Simulation summary

According to r²SCAN+rVV10, AgCuSe (C2/m) has a density of 7.26 g/cm3, a crystal binding energy relative to isolated atoms of 3.45 eV atom⁻¹ and a Fermi-level density of states of 0.076 per eV per atom. When AgCuSe (eucairite) is measured, the density is 7.91 g/cm³ (X-ray density from cell). According to PBE, LiMnCoSb (No. 216) has a density of 7.26 g/cm3, an E_compound − E_competing phases of 119 meV per atom, a crystal binding energy relative to isolated atoms of 3.45 eV atom⁻¹ and a Fermi-level density of states of 0.28 per eV per atom. At the r2SCAN level, NaV₂O₄ (No. 11) shows a density of 3.79 g/cm3, an E_compound − E_competing phases of 44 meV per atom and a crystal binding energy relative to isolated atoms of 5.63 eV atom⁻¹. According to r²SCAN+U, Fe₃OsO₈ (No. 164) has a density of 6.29 g/cm3, an E_compound − E_competing phases of 129 meV per atom and a Fermi-level density of states of 0.24 per eV per atom. At the r2SCAN level, Li₇AlO₂(PO₄)₂ (No. 4) shows a density of 2.51 g/cm3 and a crystal binding energy relative to isolated atoms of 5.07 eV atom⁻¹. At the r²SCAN+rVV10 level, PbBi₂O₆ (No. 162) shows a density of 8.44 g/cm3, an E_compound − E_competing phases of 89 meV per atom and a crystal binding energy relative to isolated atoms of 3.85 eV atom⁻¹. At the r²SCAN+U+rVV10 level, MnO(OH) (Pna21) shows a density of 3.96 g/cm3. As measured, MnO(OH) (manganite, P21/c) has a density of 4.3 g/cm³ (specific gravity). According to r²SCAN+rVV10, LiNdS₂ (No. 166) has a density of 4.09 g/cm3 and an E_compound − E_competing phases of 27 meV per atom. At the r²SCAN+rVV10 level, CaPbP₂Se₆ (No. 4) shows a density of 5.12 g/cm3, an E_compound − E_competing phases of 2 meV per atom and a crystal binding energy relative to isolated atoms of 3.60 eV atom⁻¹. According to PBE, ZrVGe (P4/nmm) has a density of 6.99 g/cm3, an E_compound − E_competing phases of -68 meV per atom, a crystal binding energy relative to isolated atoms of 5.78 eV atom⁻¹ and a Fermi-level density of states of 0.46 per eV per atom. According to PBE, RhBe₃ (No. 194) has a density of 5.72 g/cm3, an E_compound − E_competing phases of 1 meV per atom, a crystal binding energy relative to isolated atoms of 4.67 eV atom⁻¹ and a Fermi-level density of states of 0.29 per eV per atom. According to r2SCAN, LuCo₂P₂ (No. 139) has a density of 8.92 g/cm3, a crystal binding energy relative to isolated atoms of 5.11 eV atom⁻¹ and a Fermi-level density of states of 0.37 per eV per atom. At the r2SCAN level, Tl2PbMo3Se4 (P21/m) shows a density of 7.63 g/cm3, an E_compound − E_competing phases of 85 meV per atom, a crystal binding energy relative to isolated atoms of 3.86 eV atom⁻¹ and a Fermi-level density of states of 0.15 per eV per atom. At the r2SCAN level, EuAlTeO₆ (No. 149) shows a density of 6.06 g/cm3, an E_compound − E_competing phases of -6 meV per atom and a crystal binding energy relative to isolated atoms of 5.18 eV atom⁻¹. At the PBE level, BaGdF₅ (barium gadolinium fluoride) (No. 15) shows a density of 4.85 g/cm3, an E_compound − E_competing phases of 74 meV per atom and a crystal binding energy relative to isolated atoms of 5.55 eV atom⁻¹. According to r²SCAN+U, Li₂CoSnO₄ (No. 119) has a density of 5.46 g/cm3 and an E_compound − E_competing phases of 13 meV per atom. At the PBE level, NaB2F7 (C2) shows a density of 2.03 g/cm3, an E_compound − E_competing phases of 1 meV per atom and a crystal binding energy relative to isolated atoms of 5.07 eV atom⁻¹. At the r²SCAN+D4 level, PtI₂ (platinous iodide) (No. 148) shows a density of 7.49 g/cm3 and an E_compound − E_competing phases of 44 meV per atom. As measured, PtI2 (P21/c) has a density of 7.65 g/cm³. At the r²SCAN+D3 level, Hg₄I₇Br (No. 25) shows a density of 6.13 g/cm3 and an E_compound − E_competing phases of 8 meV per atom. According to PBE, Cs₂CdBr₄ (caesium tetrabromocadmate) (No. 227) has a density of 3.52 g/cm3, an E_compound − E_competing phases of 62 meV per atom and a crystal binding energy relative to isolated atoms of 2.49 eV atom⁻¹. According to r2SCAN, TlLaTe₂ (No. 160) has a density of 6.39 g/cm3 and an E_compound − E_competing phases of 28 meV per atom. At the r2SCAN level, Li₂Pt (No. 191) shows a density of 8.68 g/cm3, an E_compound − E_competing phases of -66 meV per atom, a crystal binding energy relative to isolated atoms of 3.50 eV atom⁻¹ and a Fermi-level density of states of 0.22 per eV per atom. At the r²SCAN+rVV10 level, CdPdF6 (R-3) shows a density of 5.31 g/cm3, an E_compound − E_competing phases of -73 meV per atom and a crystal binding energy relative to isolated atoms of 3.28 eV atom⁻¹. Measurements on CdPdF6 (R-3) find a density of 5.16 g/cm³ (LiSbF6 type, X-ray). According to r²SCAN+D3, Na3Bi3O8 (P2/m) has a density of 6.18 g/cm3 and an E_compound − E_competing phases of 116 meV per atom. According to r2SCAN, CsTcO(OH)F₂ (No. 11) has a density of 4.45 g/cm3, an E_compound − E_competing phases of 45 meV per atom and a crystal binding energy relative to isolated atoms of 4.45 eV atom⁻¹. According to r²SCAN+rVV10, RaBa₂Br₆ (No. 189) has a density of 5.26 g/cm3, an E_compound − E_competing phases of 10 meV per atom and a crystal binding energy relative to isolated atoms of 4.20 eV atom⁻¹. According to r²SCAN+U, Na₂CoRuO₄ (No. 10) has a density of 5.19 g/cm3 and an E_compound − E_competing phases of -19 meV per atom. At the r2SCAN level, RaBaReO₄ (No. 129) shows a density of 9.07 g/cm3, an E_compound − E_competing phases of 36 meV per atom and a crystal binding energy relative to isolated atoms of 5.62 eV atom⁻¹. At the r2SCAN level, TlCuHfSe₃ (No. 63) shows a density of 7.91 g/cm3, an E_compound − E_competing phases of -12 meV per atom and a crystal binding energy relative to isolated atoms of 4.32 eV atom⁻¹. At the r2SCAN level, SrCaPb₂O₆ (No. 31) shows a density of 7.44 g/cm3, an E_compound − E_competing phases of 14 meV per atom and a crystal binding energy relative to isolated atoms of 4.59 eV atom⁻¹. At the r²SCAN+U level, KNi₂MnCrF₁₂ (No. 25) shows a density of 3.53 g/cm3. At the r2SCAN level, KAgPtF₆ (No. 149) shows a density of 4.78 g/cm3 and a crystal binding energy relative to isolated atoms of 3.52 eV atom⁻¹.